Calculated properties

Formula  Space group  Case  Theory  Remark  Result
RbLaMn4As4  C2/m  +6.75% shear strain between [010] and [001]  PBE  -  largest on-site spin moment 3.438 Bohr magnetons; strain energy Es 10.31 meV per atom; τ 2.287 GPa
Ni2Cu3  R-3m, No. 166  -  PBEsol  doubtful  largest on-site spin moment 0.174 Bohr magnetons
Nb3VO8  Cmmm, No. 65  uniaxial [010] strain of -3%, laterally clamped  HSE06  not the ground state; doubtful: the result may have an error that comes from the set-up or the analysis  largest on-site spin moment 1.740 Bohr magnetons
PbNdZnTaO6  F-43m  at 20 GPa  PBE  -  largest on-site spin moment 2.971 Bohr magnetons